Computed values

harmonic transition-state theory on RPBE//rev-vdW-DF2 gives the loss of one Cl atom from adsorbed RhCl₃ to the Rh(111) surface, leaving RhCl₂* and Cl*, at a NH precoverage of 7.9 per nm² (in-plane cell area 1.01 nm²) (remark: the layer rearranges into a higher form than its reference, and a lower one may exist; may be too fast, as any rise to the separated fragments isn't counted) a base-10 logarithm of the forward reaction rate constant in s⁻¹ at 200 °C of 8.6, a base-10 logarithm of the forward reaction rate constant in s⁻¹ at 300 °C of 9.4, a base-10 logarithm of the forward reaction rate constant in s⁻¹ at 400 °C of 10.0 and a log10 of the reactive sticking probability at 300 °C, assuming no blocking by the layer of 0.0.
harmonic transition-state theory on rev-vdW-DF2 gives dmap release from surface-bound Al(C<sub>2</sub>H<sub>5</sub>)<sub>2</sub>(dmap) on Al-terminated Ni<sub>2</sub>Al<sub>3</sub>(10-11), with both fragments remaining adsorbed (dmap: 1-dimethylamino-2-propoxide) (remark: this method missed its lab check on barriers) a base-10 logarithm of the forward reaction rate constant in s⁻¹ at 200 °C of 8.1, a base-10 logarithm of the forward reaction rate constant in s⁻¹ at 300 °C of 9.1, a base-10 logarithm of the forward reaction rate constant in s⁻¹ at 400 °C of 9.7, a log10(k<sub>rev</sub>/s⁻¹) at 300 °C, per site at unit coverages of 7.4 and a log10 γ at 300 °C, γ = reaction probability per gas-surface collision of 0.0.
harmonic transition-state theory on RPBE//rev-vdW-DF2 predicts that the reaction Si(CH3)(N(C(CH3)(NCH(CH3)2))(CH(CH3)2))* → SiN(C(CH3)(NCH(CH3)2))(CH(CH3)2)* + CH3* on Co(0001) has a base-10 logarithm of the forward reaction rate constant in s⁻¹ at 200 °C of -8.3, a base-10 logarithm of the forward reaction rate constant in s⁻¹ at 300 °C of -4.7, a base-10 logarithm of the forward reaction rate constant in s⁻¹ at 400 °C of -2.2 and a log10(k<sub>rev</sub>/s⁻¹) at 300 °C, per site at unit coverages of -5.7.
harmonic transition-state theory on r2SCAN+rVV10//rev-vdW-DF2 predicts that the reaction CH3C(CH2)N* → CH2C(CH2)N* + H* on Al-terminated NiAl(100) (remark: the same calculation in rev-vdW-DF2 missed its lab check on barriers) has a base-10 logarithm of the forward reaction rate constant in s⁻¹ at 200 °C of 3.4, a base-10 logarithm of the forward reaction rate constant in s⁻¹ at 300 °C of 5.0, a base-10 logarithm of the forward reaction rate constant in s⁻¹ at 400 °C of 6.1 and a log10(k<sub>rev</sub>/s⁻¹) at 300 °C, per site at unit coverages of -4.3.
harmonic transition-state theory on r2SCAN+rVV10//rev-vdW-DF2 gives the Ir(100)-mediated conversion of Ir(acac)(CO)<sub>2</sub>* to Ir(CO)<sub>2</sub>* and acac* (acac: acetylacetonate) (remark: the same calculation in rev-vdW-DF2 missed its lab check on barriers; it probably has a faster way to split; only an estimate, as no saddle converged) a base-10 logarithm of the forward reaction rate constant in s⁻¹ at 200 °C of 7.4, a base-10 logarithm of the forward reaction rate constant in s⁻¹ at 300 °C of 8.5, a base-10 logarithm of the forward reaction rate constant in s⁻¹ at 400 °C of 9.3, a log10(k<sub>rev</sub>/s⁻¹) at 300 °C, per site at unit coverages of 2.8 and a log10 γ at 300 °C, γ = reaction probability per gas-surface collision of 0.0.
harmonic transition-state theory on RPBE//rev-vdW-DF2 gives the surface reaction HCOOH(ads) → CHOH(ads) + O(ads) on Cp-covered Mo(321) (2.4 Cp nm⁻²) (slab cell with a surface area of 1.67 nm²) (remark: the layer has a lower arrangement that the search missed) a base-10 logarithm of the forward reaction rate constant in s⁻¹ at 200 °C of 10.7, a base-10 logarithm of the forward reaction rate constant in s⁻¹ at 300 °C of 11.1, a base-10 logarithm of the forward reaction rate constant in s⁻¹ at 400 °C of 11.4 and a log10(k<sub>rev</sub>/s⁻¹) at 300 °C, per site at unit coverages of 0.8.
harmonic transition-state theory on RPBE//rev-vdW-DF2 gives the surface dissociation step SiCl<sub>2</sub>F<sub>2</sub>* + * → SiCl<sub>2</sub>F* + F* on Co/Si-terminated CoSi<sub>2</sub>(110) (remark: DFT didn't follow the whole path; the reactant is unbound in this method, so this means little) a base-10 logarithm of the forward reaction rate constant in s⁻¹ at 200 °C of -1.6, a base-10 logarithm of the forward reaction rate constant in s⁻¹ at 300 °C of 0.8 and a base-10 logarithm of the forward reaction rate constant in s⁻¹ at 400 °C of 2.4.
harmonic transition-state theory on r2SCAN+rVV10//rev-vdW-DF2 predicts that AlCpCl2(ads) → AlCpCl(ads) + Cl(ads) on Al/Ru-terminated RuAl (110) (remark: the same calculation in rev-vdW-DF2 missed its lab check on barriers; an adsorbate's ring lies on the surface, and has nearly left its metal; the slab's lower magnetic state isn't used) has a base-10 logarithm of the forward reaction rate constant in s⁻¹ at 200 °C of 9.5, a base-10 logarithm of the forward reaction rate constant in s⁻¹ at 300 °C of 10.1, a base-10 logarithm of the forward reaction rate constant in s⁻¹ at 400 °C of 10.5 and a log10(k<sub>rev</sub>/s⁻¹) at 300 °C, per site at unit coverages of 12.8.
harmonic transition-state theory on r2SCAN+rVV10//rev-vdW-DF2 gives the reaction Ru(dmpd)2* → Ru(CH3C(CH)CHC(CH2)CH3)(dmpd)* + H* on Ru(10-15) precovered with 11.8 H per nm² (1.69 nm² cell, dmpd: 2,4-dimethylpentadienyl) (remark: the same calculation in rev-vdW-DF2 missed its lab check on clean surfaces' barriers; an adsorbed state may be short-lived; may be too fast, as any rise to the separated fragments isn't counted) a base-10 logarithm of the forward reaction rate constant in s⁻¹ at 200 °C of 13.0, a base-10 logarithm of the forward reaction rate constant in s⁻¹ at 300 °C of 13.1 and a base-10 logarithm of the forward reaction rate constant in s⁻¹ at 400 °C of 13.1.
harmonic transition-state theory on r2SCAN+rVV10//rev-vdW-DF2 predicts that the reaction Hf(CH3O)(MeCp)2(CH3)(NH)* → Hf(CH3O)(MeCp)2(CH3)* + NH* on Hf/N-terminated HfN(100) (remark: the same calculation in rev-vdW-DF2 missed its lab check on barriers) has a base-10 logarithm of the forward reaction rate constant in s⁻¹ at 200 °C of -5.4, a base-10 logarithm of the forward reaction rate constant in s⁻¹ at 300 °C of -2.3, a base-10 logarithm of the forward reaction rate constant in s⁻¹ at 400 °C of -0.1 and a log10(k<sub>rev</sub>/s⁻¹) at 300 °C, per site at unit coverages of -1.3.
harmonic transition-state theory on r2SCAN+rVV10//rev-vdW-DF2 gives Nb(CH<sub>3</sub>)<sub>3</sub>Cl<sub>2</sub>* → Nb(CH<sub>3</sub>)<sub>2</sub>Cl<sub>2</sub>* + CH<sub>3</sub>* on I-precovered, Si-terminated NbSi<sub>2</sub>(10-12) (5.2 I/nm²) (slab cell with a surface area of 1.53 nm²) (remark: the same calculation in rev-vdW-DF2 missed its lab check on clean surfaces' barriers; the layer rearranges into a higher form than its reference, and a lower one may exist; may be too fast, as any rise to the separated fragments isn't counted) a base-10 logarithm of the forward reaction rate constant in s⁻¹ at 200 °C of -17.9, a base-10 logarithm of the forward reaction rate constant in s⁻¹ at 300 °C of -13.4, a base-10 logarithm of the forward reaction rate constant in s⁻¹ at 400 °C of -10.2 and a log10 of the reactive sticking probability at 300 °C, assuming no blocking by the layer of -24.5.
harmonic transition-state theory on optB88-vdW//rev-vdW-DF2 gives the dissociation of BOC(CH<sub>3</sub>)(CHC(CH<sub>3</sub>)(O))* into acac* and B* on Pt(111) (acac: acetylacetonate) (remark: the same calculation in rev-vdW-DF2 missed its lab check on barriers) a base-10 logarithm of the forward reaction rate constant in s⁻¹ at 200 °C of -3.3, a base-10 logarithm of the forward reaction rate constant in s⁻¹ at 300 °C of -0.3, a base-10 logarithm of the forward reaction rate constant in s⁻¹ at 400 °C of 1.8 and a log10(k<sub>rev</sub>/s⁻¹) at 300 °C, per site at unit coverages of 12.2.